DFT results

* LaSn2Sb in P4/mmm, Ge substituting for Sb, 1 in 8: hybrid DFT (HSE06) density of states within about 0.4 eV of the Fermi energy 0.516 states/eV per atom
* TaMoSe<sub>3</sub>Te in Pmm2, orthorhombic, neutral point defect Va<sub>Mo</sub> (next to 4 Se and 2 Te), supercell of 24 atoms: OFR2 (remark: doubtful: the cells may differ in a second way, such as a distortion that only some of them made, so their differences needn't come from the stated change) density of states within about 0.4 eV of the Fermi energy 0.428 states/eV per atom
* FePd<sub>3</sub> in P6<sub>3</sub>/mmc, hexagonal: DFT-PBEsol density of states within about 0.4 eV of the Fermi energy 0.875 states/eV per atom, spin polarization near the Fermi level -41.93 %, largest local spin magnetic moment μ<sub>spin</sub> 3.288 μ_B [measured: FePd3 (Pm-3m): ordered moment 2.86 μB (for Fe, ordered alloy, neutron diffraction)]
* Ag<sub>12</sub>InSn<sub>3</sub> in P4/mmm, tetragonal, neutral point defect Sn<sub>i</sub>, supercell of 32 atoms: r2SCAN+SOC density of states within about 0.4 eV of the Fermi energy 0.307 states/eV per atom